Compound, Case, Theory, Remark, Result
amorphous HfO2 surface with an OH density of 6.7 nm⁻², "reaction [C2H4S2]H* + Hf(NMe2)4 → [C2H4S2]Hf(NMe2)3* + HNMe2 (Hf(NMe2)4 = tetrakis(dimethylamido)hafnium) at a full inhibitor layer of 1,2-ethanedithiol (bound by ethanedithiol + OH* → C2H5S2* + H2O; 3.3 per nm²), less one molecule per cell,, 1.19 nm² cell", ωB97M-V//r2SCAN+rVV10, not checked against measurements; one patch of a glass that a learned potential made, energy of the transition state with respect to the separated reactants -0.73 eV; reaction energy from the separated reactants to the adsorbed products -1.64 eV; reaction energy from the separated reactants to the separated products -0.88 eV
clean Cu(111), "HfCl4 adsorbed on a full inhibitor layer of phenylphosphonic acid (bound by PhPO3H2 → PC6H6O3* + ½ H2; 4.7 per nm²), less one molecule per cell,, 1.48 nm² cell", transition-state theory on r2SCAN+rVV10, not checked against measurements; it binds more strongly between the inhibitors; with estimated vibrations, activation energy for molecular desorption from the Arrhenius equation at 250 °C 0.51 eV; log10 of the attempt frequency for molecular desorption in s⁻¹ at 250 °C 16.5; log10 of the rate coefficient for molecular desorption in s⁻¹ at 150 °C 10.4; log10 of the rate coefficient for molecular desorption in s⁻¹ at 250 °C 11.6; log10 of the rate coefficient for molecular desorption in s⁻¹ at 350 °C 12.4
bare W(110), "reaction [C3H2N2]H* + HfCl4 → [C3H2N2]HfCl3* + HCl at a full inhibitor layer of imidazole (bound by imidazole → C3H3N2* + ½ H2; 6.1 per nm²), 1.48 nm² cell, gas at 10 Pa", transition-state theory on r2SCAN+rVV10, not checked against measurements; with estimated vibrations, "Arrhenius activation energy referenced to the adsorbed state at 250 °C 1.98 eV; log₁₀ of the Arrhenius prefactor for the surface reaction starting from the adsorbed state, in s⁻¹, at 250 °C 13.1; base-10 logarithm of the unimolecular rate constant from the adsorbed state in s⁻¹ at 250 °C -6.0; log10(k_rev/s⁻¹) at 250 °C 10.7; log10 of the reactive sticking coefficient at 250 °C -13.8"
"Ru(0001)-(2×2)-O (0.25 ML, hcp sites)", "reaction [C6H6N]H* + Ru(EtCp)2 → [C6H6N]Ru(EtCp)* + EtCpH (Ru(EtCp)2 = bis(ethylcyclopentadienyl)ruthenium) at a full inhibitor layer of aniline (bound by aniline → C6H6N* + ½ H2; 4.0 per nm²), less one molecule per cell,, 1.76 nm² cell", optB88-vdW//r2SCAN+rVV10, not checked against measurements, energy of the transition state with respect to the separated reactants 1.25 eV; ΔE‡ (from the adsorbed state) 2.33 eV; reaction energy from the separated reactants to the adsorbed products 0.59 eV; reaction energy from the separated reactants to the separated products 1.23 eV
"methylated amorphous SiO2 (a model of SiOCH), with 2.8 Si-CH3 and 1.4 OH per nm²", "reaction OH* + PhPO3H2 → C6H6O3P* + H2O (PhPO3H2 = phenylphosphonic acid), 1.45 nm² cell, gas at 10 Pa", transition-state theory on HSE06-D3(BJ)//r2SCAN+rVV10, r2SCAN+rVV10 missed its lab check on sticking probabilities; a higher saddle may lie on the way; one patch of a glass that a learned potential made; the slab may have a lower form, Arrhenius activation energy referenced to the adsorbed state at 250 °C 1.08 eV; base-10 logarithm of the unimolecular rate constant from the adsorbed state in s⁻¹ at 250 °C 2.0; log10(k_rev/s⁻¹) at 250 °C 6.9; log10 of the reactive sticking coefficient at 250 °C -3.2
bare TiN(100), "reaction [C6H6N]* + GaMe3 → Me* + [C6H6N]GaMe2 (GaMe3 = trimethylgallium) at a full inhibitor layer of aniline (bound by aniline → C6H6N* + ½ H2; 4.5 per nm²), 1.78 nm² cell", rev-vdW-DF2//r2SCAN+rVV10, not checked against measurements, reaction energy from the separated reactants to the adsorbed products 1.66 eV; reaction energy from the separated reactants to the separated products 1.36 eV
"bare cubic TaN(100), distorted", "MoCl5 adsorbed on a full inhibitor layer of butylphosphonic acid (bound by BuPO3H2 → PC4H10O3* + ½ H2; 5.2 per nm²), 1.54 nm² cell, gas at 10 Pa", transition-state theory on optB88-vdW//r2SCAN+rVV10, "not checked against measurements; each molecule is taken to wait as the bound ion; its electronic state is in doubt; the adsorbed precursor is ionized, so this holds only at about one per cell; the ideal slab's distortion is peculiar to this cell; with estimated vibrations", "log10(θ) at adsorption-desorption equilibrium for the intact molecule, 400 °C, reactions ignored 0.0"